Calculated properties

formula, space group, method, volume per atom [Å^3/atom]
InAl2As2Sb, "Imm2, orthorhombic", GGA-PBEsol, 26.5
TiTaNbCo9, "Amm2, orthorhombic", PET-OMat-S (machine-learned potential), 11.8